First-principles data

We ran RPBE//r2SCAN+rVV10 on the reaction N(g) → N(surface) on nitrogen-modified NiSi(010) (initially bare, 10.6 adsorbed N/nm², Pnma indexing with b as the smallest lattice constant) (in-plane supercell area: 1.13 nm2) (remark: not checked against measurements; a rebuilt layer, which a real surface needn't reach; the starting surface has a lower form) and found that its avg. reaction energy, zero to current coverage is -5.34 eV.
When the reaction H(surface) + 1/2 I2(g) → I(surface) + 1/2 H2(g) on 4H-SiC(0001)–H (one H per topmost Si) after I substitution at 1.0 sites per nm² (in-plane supercell area: 0.98 nm2) is calculated with r2SCAN+rVV10 (remark: this method missed its lab check on metals; on the hexagonally stacked one of this polytype's two terraces), the avg. reaction energy, zero to current coverage is -0.89 eV.
We ran RPA@PBEsol//r2SCAN+rVV10 on the reaction O(surface) + H2S(g) → S(surface) + H2O(g) on initially bare bixbyite Y₂O₃(111) after replacing 6.2 O per nm² with S (in-plane supercell area: 1.94 nm2) (remark: not checked against measurements; a rebuilt layer, which a real surface needn't reach) and found that its avg. reaction energy, zero to current coverage is 0.14 eV.
When the reaction 1/2 I2(g) → I(surface) on rearranged form of bare C54-TiSi₂(001), after adsorbing 5.1 I per nm² (in-plane supercell area: 1.57 nm2) is calculated with RPBE//r2SCAN+rVV10 (remark: not checked against measurements; a rebuilt layer, which a real surface needn't reach), the avg. reaction energy, zero to current coverage is -1.51 eV and the coverage-averaged reaction energy, 3.8 nm⁻² → this coverage is -1.63 eV.
When the reaction H(surface) + 1/2 F2(g) → F(surface) + 1/2 H2(g) on Ge(111), with one H on each top Ge atom, after replacing 0.8 H per nm² by F (1.25 nm² cell) is calculated with rev-vdW-DF2//r2SCAN+rVV10 (remark: r2SCAN+rVV10 missed its lab check on metals), the avg. reaction energy, zero to current coverage is -3.14 eV.
We ran RPBE//r2SCAN+rVV10 on the reaction HCl(g) → HCl(surface, split or whole) on hexagonal La₂O₃(0001) with 3.3 HCl nm⁻² adsorbed on the initially clean surface (in-plane supercell area: 1.20 nm2) (remark: not checked against measurements; a rebuilt layer, which a real surface needn't reach) and found that its avg. reaction energy, zero to current coverage is -1.42 eV and its coverage-averaged reaction energy, 1.7 nm⁻² → this coverage is -1.54 eV.
We ran HSE06//r2SCAN+rVV10 on the reaction O(surface) + F2(g) → 2 F(surface) + 1/2 O2(g) on rutile SnO₂ with 7.0 substitutions per nm² (2 F for one O) on its originally clean (110) facet (in-plane supercell area: 1.29 nm2) (remark: not checked against measurements; a rebuilt layer, which a real surface needn't reach; sensitive to the slab's thickness) and found that its avg. reaction energy, zero to current coverage is -4.32 eV.
We ran RPBE//r2SCAN+rVV10 on the reaction 1/2 Br2(g) → Br(surface) on clean CoSi₂(111) (Si-Co-Si trilayer at the surface) after uptake of 12.8 Br/nm² (in-plane supercell area: 1.10 nm2) (remark: not checked against measurements; a rebuilt layer, which a real surface needn't reach) and found that its avg. reaction energy, zero to current coverage is -0.92 eV and its coverage-averaged reaction energy, 8.2 nm⁻² → this coverage is -0.41 eV.
We ran RPBE//r2SCAN+rVV10 on the reaction HF(g) → HF(surface, split or whole) on β-Si3N4(10-10) with 4.5 NH2 and 4.5 NH per nm², after adsorbing 6.0 HF per nm² (1.32 nm² cell) (remark: not checked against measurements) and found that its avg. reaction energy, zero to current coverage is -1.12 eV and its coverage-averaged reaction energy, 4.5 nm⁻² → this coverage is -0.76 eV.
We ran HSE06//r2SCAN+rVV10 on the reaction O(surface) + 2 HCl(g) → 2 Cl(surface) + H2O(g) on initially clean α-Al₂O₃(11̄02) surface with 0.8 O atoms per nm² each replaced by 2 Cl (in-plane supercell area: 1.22 nm2) (remark: not checked against measurements) and found that its avg. reaction energy, zero to current coverage is -0.90 eV.
When the reaction HBr(g) → HBr(surface, split or whole) on (001) surface of monoclinic WO₃, bare at first, then loaded with 3.7 HBr per nm² (in-plane supercell area: 1.08 nm2) is calculated with rev-vdW-DF2//r2SCAN+rVV10 (remark: not checked against measurements), the avg. reaction energy, zero to current coverage is -0.81 eV and the coverage-averaged reaction energy, 2.8 nm⁻² → this coverage is -0.81 eV.
We ran rev-vdW-DF2//r2SCAN+rVV10 on the reaction Br(g) → Br(surface) on initially bare InP(110), after adsorbing 16.3 Br per nm² (1.47 nm² cell) (remark: r2SCAN+rVV10 missed its lab check on metals; a lower structure may exist; a rebuilt layer, which a real surface needn't reach) and found that its avg. reaction energy, zero to current coverage is -2.40 eV.
We ran HSE06//r2SCAN+rVV10 on the reaction O(surface) + H2S(g) → S(surface) + H2O(g) on initially bare rutile TiO2(110), after replacing 0.9 O per nm² by S (in-plane supercell area: 1.15 nm2) (remark: not checked against measurements; sensitive to the slab's thickness) and found that its avg. reaction energy, zero to current coverage is 0.70 eV.
We ran r2SCAN+rVV10 on the reaction F(g) → F(surface) on F-covered Ag(111) at a coverage of 3.5 F atoms/nm², starting from the clean surface (in-plane supercell area: 0.86 nm2) (remark: this method missed its lab check) and found that its avg. reaction energy, zero to current coverage is -3.76 eV.
We ran RPBE//r2SCAN+rVV10 on the reaction F(g) → F(surface) on F-covered Rh(111) at a coverage of 1.3 F atoms/nm², starting from the clean surface (in-plane supercell area: 0.75 nm2) (remark: r2SCAN+rVV10 missed its lab check; its electronic state is in doubt; r2SCAN+rVV10's magnetism here may be an artefact) and found that its avg. reaction energy, zero to current coverage is -3.18 eV.
We ran HSE06//r2SCAN+rVV10 on the reaction HF(g) → HF(surface, split or whole) on aminated m-HfO₂(001) (initially 3.8 μ-NH₂ nm⁻² and 3.8 μ-OH nm⁻²) at an adsorbed HF coverage of 3.8 nm⁻² (in-plane supercell area: 1.05 nm2) (remark: not checked against measurements; a rebuilt layer, which a real surface needn't reach; the starting surface has a lower form) and found that its avg. reaction energy, zero to current coverage is -2.01 eV and its coverage-averaged reaction energy, 1.9 nm⁻² → this coverage is -1.95 eV.
When the reaction H2O(g) → O(surface) + H2(g) on Si₀.₅Ge₀.₅(100) with the buckled-dimer p(2×2) reconstruction, originally bare, with an adsorbed O density of 9.8 atoms nm⁻² (in-plane supercell area: 1.23 nm2) is calculated with RPBE//r2SCAN+rVV10 (remark: r2SCAN+rVV10 missed its lab check on metals; a rebuilt layer, which a real surface needn't reach; one random arrangement of the alloy), the avg. reaction energy, zero to current coverage is -1.19 eV.
When the reaction NH2(surface) + 1/2 Cl2(g) → Cl(surface) + 1/2 N2(g) + H2(g) on GaN(101̄0) terminated by one NH₂ per top Ga and one H per top N, after NH₂→Cl substitution of 4.1 per nm² (in-plane supercell area: 0.99 nm2) is calculated with RPBE//r2SCAN+rVV10 (remark: not checked against measurements), the avg. reaction energy, zero to current coverage is -1.10 eV.
When the reaction HCl(g) → Cl(surface) + 1/2 H2(g) on diamond (100) surface, initially bare with (2×1) symmetric dimers, with 19.8 × 10¹⁴ Cl atoms/cm² adsorbed (in-plane supercell area: 1.01 nm2) is calculated with rev-vdW-DF2//r2SCAN+rVV10 (remark: r2SCAN+rVV10 missed its lab check on metals; a rebuilt layer, which a real surface needn't reach; r2SCAN+rVV10's magnetism here may be an artefact), the avg. reaction energy, zero to current coverage is 0.19 eV.
We ran RPBE//r2SCAN+rVV10 on the reaction Cl(g) → Cl(surface) on Cl-covered Pd(111) at a coverage of 5.1 Cl atoms/nm², starting from the clean surface (in-plane supercell area: 0.79 nm2) (remark: r2SCAN+rVV10 missed its lab check; its electronic state is in doubt; r2SCAN+rVV10's magnetism here may be an artefact) and found that its avg. reaction energy, zero to current coverage is -2.53 eV.
We ran r2SCAN+rVV10 on the reaction H2O(g) → O(surface) + H2(g) on O-adsorbed RuAl(110) (θ = 4.0 O/nm², initially adsorbate-free surface) (in-plane supercell area: 1.00 nm2) (remark: this method missed its lab check; a rebuilt layer, which a real surface needn't reach; r2SCAN+rVV10's magnetism here may be an artefact) and found that its avg. reaction energy, zero to current coverage is -1.30 eV.
We ran rev-vdW-DF2//r2SCAN+rVV10 on the reaction Br(g) → Br(surface) on Br-covered W(110) at a coverage of 3.5 Br atoms/nm², starting from the clean surface (in-plane supercell area: 0.85 nm2) (remark: r2SCAN+rVV10 missed its lab check) and found that its avg. reaction energy, zero to current coverage is -3.88 eV.
We ran RPBE//r2SCAN+rVV10 on the reaction Br(g) → Br(surface) on initially bare ZrN(100), after adsorbing 14.3 Br per nm² (0.84 nm² cell) (remark: not checked against measurements; a rebuilt layer, which a real surface needn't reach; its electronic state is in doubt) and found that its avg. reaction energy, zero to current coverage is -2.54 eV.